Calculations on a stack of orthorhombic Hf0.5Zr0.5O2 between W(001) electrodes (interface ID: 1) with LAK (remark: one small model of the interface; the same calculation in HSE06 failed its lab check on electron barriers) yield a ΦB,p at the metal/oxide interface of 3.80 eV.
Calculations on a-Ga2O3:H_i (number of atoms: 180, sample index: 2) with HSE06 + transition-state theory with r²SCAN prefactors (remark: a learned potential made the glass; the activation energy is too high, to judge by measurements) yield a log10 of the defect diffusion coefficient in cm²/s for charge state +1 at 100 °C of -17.8, a log10 of the defect diffusion coefficient in cm²/s for charge state +1 at 200 °C of -14.3, a log10 of the defect diffusion coefficient in cm²/s for charge state +1 at 300 °C of -12.0 and a log10 of the defect diffusion coefficient in cm²/s for charge state +1 at 400 °C of -10.4.
Calculations on SiH2(NMe2)2 adsorbed on α-quartz SiO2(0001) with 9.7 geminal silanols per nm² (coverage 0.70 × 10¹⁴ cm⁻², molecular state) with rev-vdW-DF2//r²SCAN+rVV10 (remark: the same calculation in r2SCAN+rVV10 missed its lab check) yield a ΔE_ads (negative means binding) of -0.60 eV.
With CCSD(T)//ωB97X-D3(BJ), we obtain for dissociative electron capture by MgF(NH2) in the gas phase giving MgF + NH2⁻ (remark: not checked against measurements) a 0 K thermochemical threshold energy of 2.85 eV.